Within CCSD(T)//ωB97X-D3(BJ), gaseous SiH2I (name: iodosilyl radical) (remark: not checked against measurements) is found to have a vertical ionisation energy (VIE) of 8.34 eV, an EA (vertical) of 1.41 eV, an adiabatic electron affinity (EA_a) of 2.18 eV and a negative-ion vertical detachment energy of 2.74 eV.
Al- and Nb-codoped o-HfO2 (Pca2₁), Al at 3.12% and Nb at 3.12% of the cation sublattice (zero stress, one Hf30AlNbO64 special quasirandom structure (SQS)) was studied in r2SCAN+rVV10, where its mean static dielectric constant at fixed strain equals 21.8, its clamped static relative permittivity along a (long axis) equals 19.1, its strain-clamped static dielectric constant εbb equals 23.6 and its εcc(0) at fixed strain, c being the polar axis equals 22.6.